GaMe3 adsorbed on Ge(111), with one H on each top Ge atom (molecularly adsorbed at 0.80 per nm²) was studied in r²SCAN+rVV10, where its E_def(surface) equals 0.01 eV, its adsorbate deformation energy equals 0.03 eV, its adsorbate-surface interaction energy E_int at the adsorbed geometry equals -0.45 eV and its nonlocal vdW term of the adsorption energy equals -0.25 eV.

ZnEt2 adsorbed on fluorinated MgO(111), with 13.1 bridging F per nm² (molecularly adsorbed at 1.09 per nm²) was studied in r²SCAN+rVV10, where its E_def(surface) equals 0.00 eV, its adsorbate deformation energy equals 0.00 eV, its adsorbate-surface interaction energy E_int at the adsorbed geometry equals -0.40 eV and its nonlocal vdW term of the adsorption energy equals -0.30 eV.

SiH3(NiPr2) adsorbed on a free monolayer of WS2 (coverage 0.72 per nm², intact) was studied in r²SCAN+rVV10, where its E_def(surface) equals 0.00 eV, its adsorbate deformation energy equals 0.01 eV, its adsorbate-surface interaction energy E_int at the adsorbed geometry equals -0.54 eV and its nonlocal vdW term of the adsorption energy equals -0.42 eV.

Within r²SCAN+rVV10, Hf(NEtMe)4 adsorbed on GaN(0001), with NH2 on three in four of the top Ga atoms and NH3 on the rest (molecularly adsorbed at 0.95 per nm²) (remark: the slab has an unscreened polarization field) is found to have an E_def(surface) of 0.01 eV, an adsorbate deformation energy of 0.11 eV, an adsorbate-surface interaction energy E_int at the adsorbed geometry of -0.96 eV and a nonlocal vdW term of the adsorption energy of -0.72 eV.